bare (111)-oriented platinum surface, ordered monolayer of the amine C8H19N (R-NH2 → RNH2*, R = octyl), Γ = 5 molecules nm⁻², 1/cell by r2SCAN+rVV10 on rev-vdW-DF2 geometries (remark: this kind of calculation missed its lab check; such changes were mostly too negative) → change in work function on coating -3.77 eV
unfunctionalized MgO(100), ordered monolayer of the alcohol C12H26O (R-OH → RO* + H*, R = dodecyl, H* on a surface anion), Γ = 3.79 molecules nm⁻², 1/cell by r2SCAN+rVV10 on rev-vdW-DF2 geometries (remark: this kind of calculation missed its lab check; such changes were mostly too negative; protons moved, so the layer isn't quite the equation's product) → change in work function on coating (the step in the vacuum level, with no band bending) -0.48 eV
bare (110)-oriented tantalum surface, ordered monolayer of the thiol C7H8S (R-SH → RS* + ½ H2, R = benzyl), Γ = 3.72 molecules nm⁻², 2/cell by optB88-vdW on rev-vdW-DF2 geometries (remark: this kind of calculation missed its lab check; such changes were mostly too negative; noisy by about 0.05 eV; a ring has leant over, and binds through its carbons) → change in work function on coating -1.80 eV
bare (100)-oriented copper surface, ordered monolayer of the thiol C6H5F9S (R-SH → RS* + ½ H2, R = 1H,1H,2H,2H-perfluorohexyl), Γ = 2.63 molecules nm⁻², 1/cell by r2SCAN+rVV10 on rev-vdW-DF2 geometries (remark: this kind of calculation missed its lab check; without the metal adatoms that real thiolates bind; such changes were mostly too negative) → change in work function on coating -0.75 eV
bare rutile TiO2(110), ordered monolayer of the thiol C12H23F3S (R-SH → RS* + H*, R = 12,12,12-trifluorododecyl, H* on a surface anion), 3.49 molecules per nm², 2 per cell by optB88-vdW on rev-vdW-DF2 geometries (remark: this kind of calculation missed its lab check; sensitive to the slab's thickness; such changes were mostly too negative) → change in work function on coating (the step in the vacuum level, with no band bending) 0.51 eV
bare (111)-oriented iridium surface, ordered monolayer of the carboxylic acid C7H6O2 (R-COOH → RCOO* + ½ H2, R = phenyl), Γ = 4.49 molecules nm⁻², 2/cell by BEEF-vdW on rev-vdW-DF2 geometries (remark: this kind of calculation missed its lab check; such changes were mostly too negative) → change in work function on coating -2.18 eV
bare NiAl(110), ordered monolayer of the alkyne C6H10 (R-C≡CH → RCC* + ½ H2, R = butyl), 4.33 molecules per nm², 1 per cell by BEEF-vdW on rev-vdW-DF2 geometries (remark: this kind of calculation missed its lab check; such changes were mostly too negative) → change in work function on coating -1.29 eV
bare (111)-oriented rhodium surface, ordered monolayer of the amine C8H19N (R-NH2 → RNH2*, R = octyl), Γ = 4.6 molecules nm⁻², 2/cell by optB88-vdW on rev-vdW-DF2 geometries (remark: this kind of calculation missed its lab check; such changes were mostly too negative; noisy by about 0.05 eV) → change in work function on coating -3.13 eV
unfunctionalized RuAl(110), ordered monolayer of the carboxylic acid C12H24O2 (R-COOH → RCOO* + ½ H2, R = undecyl), Γ = 5.32 molecules nm⁻², 2/cell by r2SCAN+rVV10 on rev-vdW-DF2 geometries (remark: this kind of calculation missed its lab check; r2SCAN+rVV10's magnetism here may be an artefact; such changes were mostly too negative) → change in work function on coating -1.58 eV
bare (111)-oriented silver surface, ordered monolayer of the phosphonic acid C6H6F9O3P (R-PO(OH)2 → RPO3H* + ½ H2, R = 1H,1H,2H,2H-perfluorohexyl), Γ = 2.78 molecules nm⁻², 1/cell by BEEF-vdW on rev-vdW-DF2 geometries (remark: this kind of calculation missed its lab check; such changes were mostly too negative) → change in work function on coating 1.24 eV
bare monoclinic HfO2(-111), ordered monolayer of the carboxylic acid C7H5F9O2 (R-COOH → RCOO* + H*, R = 1H,1H,2H,2H-perfluorohexyl, H* on a surface anion), 3.44 molecules per nm², 3 per cell by rev-vdW-DF2 (remark: this kind of calculation missed its lab check; such changes were mostly too negative) → change in work function on coating (the step in the vacuum level, with no band bending) -0.76 eV